| Formula | Symmetry | System | Functional | Result | experiment |
|---|---|---|---|---|---|
| B6N5P | Cm, no. 8 | -1% biaxial strain in the (010) plane | r2SCAN meta-GGA | longest distance from P to its first shell of neighbours 1.830 Å; strain normal to the (010) plane 0.254 % | - |
| manganese gallium nitride (Mn3GaN) | Pm-3m, no. 221 | - | GGA-PBEsol | bulk modulus 262 GPa | - |
| MoMnP2 | P-3m1, no. 164 | - | MACE-MPA-0 (machine-learned potential) | formation energy -0.6 eV per atom | - |
| Sn2TiTaO6 | Pmm2 | - | r2SCAN meta-GGA | density of states within about 0.2 eV of the Fermi level 0.271 states/eV per atom | - |
| Na3As-type Rb3As | P63/mmc | -1% biaxial strain in the (0001) plane | MACE-MPA-0 (machine-learned potential) | energy relative to the unstrained cell 0.808 meV/atom; mean in-plane stress, positive in tension -0.297 GPa | - |
| ordered Sc0.5In0.5N | Pm, no. 6 | - | GGA-PBEsol | volume 12 Å³ per atom | - |
| Ru2CoNiSi8 | P2/m, no. 10 | - | GGA-PBE | shortest distance from Si to its first shell of neighbours 2.289 Å; longest distance from Si to its first shell of neighbours 2.804 Å | - |
| B1 indium mononitride | - | - | SCAN | calculated smallest direct gap 1.256 eV | InN (P63mc): band gap 0.67 eV |